DFT results

crystal & symmetry & theory & result \\
\hline
PuRbGeSe$_{3}$ & P2$_{1}$/m, no. 11 & r²SCAN+rVV10 & electric field gradient (EFG) V$_{zz}$ at rubidium nuclei -2.69 ×10²¹ V/m²; EFG asymmetry parameter η at the Rb site 0.36; absolute value of eQV_zz/h at the rubidium nucleus 8.68 MHz; position of the highest-frequency peak in the rubidium NQR spectrum 4.43 MHz; electric field gradient (EFG) V$_{zz}$ at germanium nuclei -8.32 ×10²¹ V/m²; EFG asymmetry parameter η at the Ge site 0.32 \\
Sc3CuAu2 & P4/mmm & r²SCAN & number of 3d electrons per scandium atom in filled states 1.9; Sc 3d-band center vs. E$_{F}$ (occupied states) -2.22 eV; number of 3d electrons per copper atom in filled states 9.7; Cu 3d-band center vs. E$_{F}$ (occupied states) -3.26 eV; number of 5d electrons per gold atom in filled states 9.6; Au 5d-band center vs. E$_{F}$ (occupied states) -5.27 eV \\